When Cs3Sr2USe6 (cesium strontium uranium selenide) (space group C2/m) is calculated with r²SCAN+rVV10, the phonon cut-off frequency ν_max is 203 cm⁻¹, the highest zone-center longitudinal optical phonon frequency is 200 cm⁻¹, the DOS-weighted average phonon frequency ω_av is 104 cm⁻¹, the Θ_D from the first moment of the phonon DOS is 200 K, the largest frequency gap in the phonon band structure is 0 cm⁻¹ and the E_ZPE is 19.3 meV per atom.

When Heusler Rh2MnAl is calculated with r²SCAN, the phonon cut-off frequency ν_max is 339 cm⁻¹, the DOS-weighted average phonon frequency ω_av is 209 cm⁻¹, the Θ_D from the first moment of the phonon DOS is 401 K, the largest frequency gap in the phonon band structure is 27 cm⁻¹, the E_ZPE is 38.9 meV per atom and the c_v at 298 K is 0.316 kJ/(kg K).

We ran r²SCAN on γ-CuBr (space group F-43m) and found that its phonon cut-off frequency ν_max is 173 cm⁻¹, its highest zone-center longitudinal optical phonon frequency is 158 cm⁻¹, its DOS-weighted average phonon frequency ω_av is 109 cm⁻¹, its Θ_D from the first moment of the phonon DOS is 209 K, its largest frequency gap in the phonon band structure is 10 cm⁻¹ and its E_ZPE is 20.2 meV per atom. When it is measured, the zone-centre LO phonon is 169 cm⁻¹ (from spacing of broad-band emission structure, low temperature, luminescence phonon structure) and the Debye temperature is 207 K (300 K).

We ran r²SCAN on Cu3TeS3Cl (space group R3m) and found that its phonon cut-off frequency ν_max is 363 cm⁻¹, its highest zone-center longitudinal optical phonon frequency is 354 cm⁻¹, its DOS-weighted average phonon frequency ω_av is 169 cm⁻¹, its Θ_D from the first moment of the phonon DOS is 325 K, its largest frequency gap in the phonon band structure is 29 cm⁻¹ and its E_ZPE is 31.5 meV per atom.

We ran r²SCAN on CuMgScSe3 (copper magnesium scandium selenide) (space group Cmcm) and found that its phonon cut-off frequency ν_max is 300 cm⁻¹, its highest zone-center longitudinal optical phonon frequency is 300 cm⁻¹, its DOS-weighted average phonon frequency ω_av is 142 cm⁻¹, its Θ_D from the first moment of the phonon DOS is 273 K, its largest frequency gap in the phonon band structure is 0 cm⁻¹ and its E_ZPE is 26.5 meV per atom.

We ran r²SCAN on NdPt5 (space group P6/mmm) and found that its phonon cut-off frequency ν_max is 243 cm⁻¹, its DOS-weighted average phonon frequency ω_av is 113 cm⁻¹, its Θ_D from the first moment of the phonon DOS is 216 K, its largest frequency gap in the phonon band structure is 0 cm⁻¹, its E_ZPE is 20.9 meV per atom and its c_v at 298 K is 0.130 kJ/(kg K).

We ran r²SCAN+rVV10 on C2H3O7PU (space group P2_1/c) and found that its phonon cut-off frequency ν_max is 3101 cm⁻¹, its highest zone-center longitudinal optical phonon frequency is 3101 cm⁻¹, its DOS-weighted average phonon frequency ω_av is 773 cm⁻¹, its Θ_D from the first moment of the phonon DOS is 1483 K, its largest frequency gap in the phonon band structure is 1145 cm⁻¹ and its E_ZPE is 143.8 meV per atom.

We ran r²SCAN on NbFeRuAl (space group F-43m) (remark: may be too low, without LO-TO splitting) and found that its phonon cut-off frequency ν_max is 386 cm⁻¹.

We ran r²SCAN+rVV10 on Sr2ZnP2 (space group Ibam) and found that its phonon cut-off frequency ν_max is 309 cm⁻¹, its highest zone-center longitudinal optical phonon frequency is 309 cm⁻¹, its DOS-weighted average phonon frequency ω_av is 164 cm⁻¹, its Θ_D from the first moment of the phonon DOS is 314 K, its largest frequency gap in the phonon band structure is 0 cm⁻¹ and its E_ZPE is 30.4 meV per atom.

We ran r²SCAN on Na2Al2Si3O10·2H2O (space group Fdd2) and found that its phonon cut-off frequency ν_max is 3705 cm⁻¹, its DOS-weighted average phonon frequency ω_av is 685 cm⁻¹, its Θ_D from the first moment of the phonon DOS is 1314 K, its largest frequency gap in the phonon band structure is 1832 cm⁻¹, its E_ZPE is 127.4 meV per atom and its c_v at 298 K is 0.914 kJ/(kg K).

We ran r²SCAN+rVV10 on BiSiTe3 (space group P-31m) and found that its phonon cut-off frequency ν_max is 496 cm⁻¹, its DOS-weighted average phonon frequency ω_av is 136 cm⁻¹, its Θ_D from the first moment of the phonon DOS is 261 K, its largest frequency gap in the phonon band structure is 139 cm⁻¹, its E_ZPE is 25.3 meV per atom and its c_v at 298 K is 0.190 kJ/(kg K).

When Cu2MgO4 (copper magnesium oxide) (space group I4_1/a) is calculated with r²SCAN, the phonon cut-off frequency ν_max is 708 cm⁻¹, the DOS-weighted average phonon frequency ω_av is 385 cm⁻¹, the Θ_D from the first moment of the phonon DOS is 739 K, the largest frequency gap in the phonon band structure is 34 cm⁻¹, the E_ZPE is 71.7 meV per atom and the c_v at 298 K is 0.599 kJ/(kg K).

When C14 Laves phase HoRe2 is calculated with r²SCAN, the phonon cut-off frequency ν_max is 222 cm⁻¹, the DOS-weighted average phonon frequency ω_av is 127 cm⁻¹, the Θ_D from the first moment of the phonon DOS is 244 K, the largest frequency gap in the phonon band structure is 0 cm⁻¹, the E_ZPE is 23.6 meV per atom and the c_v at 298 K is 0.135 kJ/(kg K).

When MnPt3O8 (manganese platinum oxide) (space group R-3m) is calculated with r²SCAN+rVV10, the phonon cut-off frequency ν_max is 648 cm⁻¹, the highest zone-center longitudinal optical phonon frequency is 633 cm⁻¹, the DOS-weighted average phonon frequency ω_av is 423 cm⁻¹, the Θ_D from the first moment of the phonon DOS is 811 K, the largest frequency gap in the phonon band structure is 66 cm⁻¹ and the E_ZPE is 78.6 meV per atom.

We ran r²SCAN+rVV10 on HgO (space group P3221) and found that its phonon cut-off frequency ν_max is 641 cm⁻¹, its highest zone-center longitudinal optical phonon frequency is 641 cm⁻¹, its DOS-weighted average phonon frequency ω_av is 235 cm⁻¹, its Θ_D from the first moment of the phonon DOS is 452 K, its largest frequency gap in the phonon band structure is 164 cm⁻¹ and its E_ZPE is 43.8 meV per atom.

We ran r²SCAN+rVV10 on intermetallic Gd3Au3Bi4 (space group I-43d) and found that its phonon cut-off frequency ν_max is 149 cm⁻¹, its DOS-weighted average phonon frequency ω_av is 87 cm⁻¹, its Θ_D from the first moment of the phonon DOS is 168 K, its largest frequency gap in the phonon band structure is 0 cm⁻¹, its E_ZPE is 16.3 meV per atom and its c_v at 298 K is 0.129 kJ/(kg K).